Formula; System; Theory; Remark; Energy of the transition state less that on the clean surface, both relative to the gas [eV]
conversion of surface-bound CH₃CH(CH₃)OH to surface-bound CH₃C(CH₃)OH and one H adatom on Ru(0001) with acac preadsorbed at an areal density of 2.5 nm⁻²; 1.59 nm² cell, acac: acetylacetonate; r²SCAN+rVV10//rev-vdW-DF2; "the same calculation in rev-vdW-DF2 missed its lab check on clean surfaces' barriers; the barrier may be too high, as the path starts above the reactants' lowest state; the clean surface's cell may differ in width"; 0.82